Simulation summary

crystal & space group & system & theory & remark & result & experimental value \\
\hline
ordered ZnS$_{0.5}$Te$_{0.5}$ & P-4m2 & +3.6% biaxial strain in the (001) plane, other dimensions held & TASK & - & m$_h$* (harmonic average over directions) 0.339 m0 & - \\
ordered Ga$_{0.5}$Al$_{0.5}$N & R3m & at 3 GPa & GLLB-SC & - & m$_h$* (harmonic average over directions) 0.580 m0 & - \\
AsKZn & P-6m2 & - & WC & doubtful: the gap is so narrow that the bands may be inverted & m$_h$* (harmonic average over directions) 0.150 m0 & - \\
Al$_2$AsGaP$_2$ & I-4m2 & - & WC & - & m$_h$* (harmonic average over directions) 0.256 m0 & - \\
ordered Ge$_{0.25}$Si$_{0.75}$ & P3m1 & -1% uniaxial strain along [0001] & DFT-PBE & - & m$_h$* (harmonic average over directions) 0.208 m0 & - \\
LuS$_4$V & I4$_1$/amd & - & DFT (r2SCAN) & - & m$_h$* (harmonic average over directions) 1.135 m0 & - \\
AuCs & Pm-3m & - & DFT-PBE & - & m$_h$* (harmonic average over directions) 0.151 m0 & - \\
cubic BaF2 & Fm-3m & +3% uniaxial strain along [110] & DFT-PBEsol & doubtful & m$_h$* (harmonic average over directions) 4.054 m0 & - \\
3R-CuO$_2$Rh & - & - & vdW-DF-cx & - & m$_h$* (harmonic average over directions) 2.156 m0 & - \\
FLi & - & - & WC & doubtful & m$_h$* (harmonic average over directions) 2.304 m0 & - \\
BN & P-6m2 & -4.5% biaxial strain in the (0001) plane & rev-vdW-DF2 & doubtful & m$_h$* (harmonic average over directions) 0.854 m0 & - \\
SeZn & - & - & DFT-PBEsol & - & m$_h$* (harmonic average over directions) 0.217 m0; VRH shear modulus G 28.82 GPa; polycrystalline Young's modulus (Hill) 75.39 GPa; second-order elastic constant C$_{11}$ 89.38 GPa; second-order elastic constant C$_{12}$ 53.51 GPa & hole mass 0.6 m_e (zincblende), shear modulus 29.1 GPa, Young's modulus 67.2 GPa (cubic), C11 81 GPa (cubic ZnS structure), C12 52.4 GPa (zinc blende) \\
zinc-blende ZnS & F-43m & -1% uniaxial strain along [110] & PBE+D3 & - & m$_h$* (harmonic average over directions) 0.381 m0; strain energy per atom 0.584 meV/atom; uniaxial normal stress (compression negative) -1.041 GPa & unstrained ZnS (zincblende, F-43m): hole mass 0.59 m_e (300 K) \\
hawleyite (CdS) & - & - & DFT (r2SCAN) & - & m$_h$* (harmonic average over directions) 0.346 m0 & CdS (wurtzite, P63mc): hole mass 0.8 m_e \\
rock-salt BaS & Fm-3m & +1% biaxial strain in the (001) plane, other dimensions held & DFT (r2SCAN) & - & m$_h$* (harmonic average over directions) 0.636 m0; strain energy per atom 2.083 meV/atom; mean in-plane stress σ$_∥$ (positive = tensile) 1.105 GPa & - \\
ordered Sc$_{0.5}$In$_{0.5}$N & P3m1 & - & DFT-PBEsol & - & m$_h$* (harmonic average over directions) 0.529 m0; VRH shear modulus G 41.36 GPa; polycrystalline Young's modulus (Hill) 111.9 GPa; second-order elastic constant C$_{11}$ 224.5 GPa; second-order elastic constant C$_{12}$ 129.5 GPa & - \\